formula & symmetry & system & theory & remark & result \\
\hline
HZO & P2_1, no. 4 & interstitial Ag, alloy with an ordered atomic arrangement & DD-RSH-CAM & a lower state may be missing; the carriers may be the host's own; less sure for a partly filled d or f shell; this method missed its lab check & transition level above valence band (+3/+2) 1.26 eV; transition level below conduction band (+3/+2) 5.47 eV; transition level above valence band (+2/+1) 1.85 eV; transition level below conduction band (+2/+1) 4.87 eV; transition level above valence band (+1/-1) 5.08 eV; transition level below conduction band (+1/-1) 1.64 eV \\
MgZn3Se4 & P-43m & P on Se's site, an ordered alloy & r2SCAN with HSE06 band edges + a polaron self-interaction correction & may be too deep; the host's gap may be too narrow; this method missed its lab check & transition level above valence band (0/-1) 0.93 eV; transition level below conduction band (0/-1) 1.71 eV \\
zinc-blende BP & F-43m & Sc on B's site & DD-RSH-CAM & not converged with the cell's size; less sure for a partly filled d or f shell; a charge may not be stable & transition level above valence band (+2/+1) 0.30 eV; transition level below conduction band (+2/+1) 1.65 eV \\
α-tellurium dioxide & P4_12_12, no. 92 & substitutional Pt impurity at the Te site & r2SCAN with HSE06 band edges & spin-orbit coupling matters here, and is left out; less sure for a partly filled d or f shell; the host's gap may be too narrow & transition level above valence band (+1/0) 0.90 eV; transition level below conduction band (+1/0) 3.27 eV; transition level above valence band (0/-1) 1.42 eV; transition level below conduction band (0/-1) 2.75 eV; transition level above valence band (-1/-2) 1.81 eV; transition level below conduction band (-1/-2) 2.35 eV \\
4H-silicon carbide & - & F-vacancy pair (F_C–Va_C), kk configuration on C sites, total magnetic moment 1 μ_B for q = +2 and 0 μ_B for q = +1, metastable configuration for q = +1 & r2SCAN & this method missed its lab check & transition level above valence band (+2/+1) 0.97 eV; transition level below conduction band (+2/+1) 1.64 eV \\
excess Ni atom in non-crystalline GeO2 & - & mean over the most stable site of each cell & r2SCAN+rVV10 on r2SCAN geometries & not checked against measurements; a learned potential made the glass; charge or spin leaves the guest in some cells; an electronic state is unsure; inside a band & transition level above valence band (+3/+2) -0.75 eV \\
monoclinic hafnium dioxide & P2_1/c, no. 14 & Mg-Y pair (Mg_Hf–Y_Hf), lowest-energy structure taken separately for each charge & HSE06 & the pair may not be bound; its two charges lie on unlike sites or axes; not checked against measurements & transition level above valence band (-1/-3) 1.62 eV; pressure coefficient of the transition level's height above the valence band (-1/-3) 11 meV/GPa; pressure coefficient of the transition level's depth below the conduction band (-1/-3) -11 meV/GPa \\
rhombohedral perovskite lanthanum aluminum oxide & - & N-vacancy pair (N_O–Va_La), lowest-energy structure taken separately for each charge & r2SCAN & its two charges lie on unlike sites or axes; not checked against measurements & transition level above valence band (+2/+1) 0.58 eV \\
alpha-aluminium oxide & - & Mg-H pair (Mg_Al–H_i), net magnetization 1 μB (q = +1), 0 μB (q = 0), metastable geometry for q = +1 & HSE06 & one charge is never the lowest (negative U) & transition level above valence band (+1/0) 0.31 eV; transition level below conduction band (+1/0) 7.81 eV \\
magnesia & Fm-3m, no. 225 & substitutional Ga impurity at the Mg site, spin magnetic moments of 0 and 1 μB in charge states +1 and 0, respectively & HISS & one charge is never the lowest (negative U); this method missed its lab check & transition level above valence band (+1/0) 6.82 eV; transition level below conduction band (+1/0) 0.99 eV \\
rhombohedral bismuth triselenide & R-3m, no. 166 & substitutional I impurity at the Se site, Wyckoff 6c, CN = 3 (Bi), d_avg = 2.85 Å & HSE06 + a hydrogenic model with r2SCAN's band mass & spin-orbit coupling matters here, and is left out; this method missed its lab check & transition level above valence band (+1/0) 0.84 eV; transition level below conduction band (+1/0) 0.00 eV \\
cubic gallium(III) arsenide & - & S-vacancy pair (S_As–Va_Ga), lowest-energy structure taken separately for each charge & DD-r2SCAN & - & transition level above valence band (-1/-2) 0.51 eV; pressure coefficient of the transition level's height above the valence band (-1/-2) -6 meV/GPa; pressure coefficient of the transition level's depth below the conduction band (-1/-2) 120 meV/GPa \\
GaAlSb2 & P-4m2, no. 115 & interstitial N, alloy with an ordered atomic arrangement & DD-RSH-CAM & a lower state may be missing; spin-orbit coupling matters here, and is left out; this method missed its lab check & transition level above valence band (0/-1) 0.58 eV; transition level below conduction band (0/-1) 0.58 eV \\
O interstitial in an amorphous In-Ga mixed oxide (In:Ga = 2:1 by moles of metal) & - & site in which it sits as a peroxide ion with charge 0, the two O atoms having In neighbours at 2.18, 2.23, 2.26 Å and at 2.17, 2.43, 2.56 Å respectively & HSE06 (relaxed in HSE06) & a learned potential made the glass; not checked against measurements, and a related check on crystals missed; one site in one model & transition level above valence band (0/-2) 1.58 eV \\
β-gallia & - & substitutional Rh impurity at the Ga site, 6-fold O-coordinated Ga site, mean distance 2.00 Å, total magnetic moment 1 μB for q = +1 and 0 μB for q = 0 & HISS & this method missed its lab check & transition level above valence band (+1/0) 1.85 eV; transition level below conduction band (+1/0) 3.54 eV \\
GeAsSe & Pnna, no. 52 & interstitial Si & HSE06 & a lower state may be missing; a charge may not be stable; this method missed its lab check & transition level above valence band (+4/+2) 0.08 eV \\
zinc-blende GaP & F-43m & N on P's site next to a vacancy of Ga, in its lowest form at each charge & DD-r2SCAN & not checked against measurements & transition level above valence band (-1/-2) 0.81 eV; pressure coefficient of the transition level's height above the valence band (-1/-2) -6 meV/GPa; pressure coefficient of the transition level's depth below the conduction band (-1/-2) -12 meV/GPa \\
InAlP2 & P-4m2, no. 115 & interstitial Si & DD-RSH-CAM & a lower state may be missing; the guest may have taken a host atom's site; a charge may not be stable; this method missed its lab check & transition level above valence band (+4/+3) 0.22 eV; transition level below conduction band (+4/+3) 2.15 eV \\
PZT 50/50 & R3m, no. 160 & substitutional Mn impurity at the Zr site & r2SCAN with HSE06 band edges & not converged with the cell's size; less sure for a partly filled d or f shell; the host's gap is unsure; this method missed its lab check & transition level above valence band (+2/0) 0.38 eV; transition level below conduction band (+2/0) 3.50 eV \\
monoclinic zirconium oxide & - & substitutional Se impurity at the O site, 3-fold Zr-coordinated O site, mean distance 2.09 Å, total magnetic moment 0 μB for q = +8 and 1 μB for q = +7 & DD-r2SCAN & it has rearranged away from the named sites; one charge is never the lowest (negative U); an unsure charge correction & transition level above valence band (+8/+7) 1.46 eV; transition level below conduction band (+8/+7) 4.55 eV \\
MgZnO2 & Pmc2_1, no. 26 & substitutional Rh impurity at the Mg site, alloy with an ordered atomic arrangement & r2SCAN with HSE06 band edges & less sure for a partly filled d or f shell; the host's gap may be too narrow & transition level above valence band (+2/+1) 1.09 eV; transition level below conduction band (+2/+1) 2.77 eV; transition level above valence band (+1/0) 1.97 eV; transition level below conduction band (+1/0) 1.90 eV \\
MgZnSe2 & P-4m2, no. 115 & interstitial Si, alloy with an ordered atomic arrangement & HSE06 & a lower state may be missing; the guest may have taken a host atom's site; the host's gap may be too narrow; this method missed its lab check & transition level above valence band (+4/+2) 0.80 eV; transition level below conduction band (+4/+2) 2.14 eV \\
quartz (silicon dioxide) & P3_221, no. 154 & Mg-K pair (Mg_Si–K_i), lowest-energy structure taken separately for each charge & HSE06 & not checked against measurements & transition level above valence band (0/-1) 2.18 eV \\
cubic lanthanum(III) oxide & - & substitutional Al impurity at the La site, Wyckoff position 24d, coordinated by 6 O at an average distance of 2.45 Å & G0W0 from r2SCAN + r2SCAN relaxation energies & r2SCAN misplaces the host's 4f levels; a charge may not be stable; the host's gap may be too narrow; not converged with the cell's size; not checked against measurements & transition level above valence band (-1/-2) 5.09 eV \\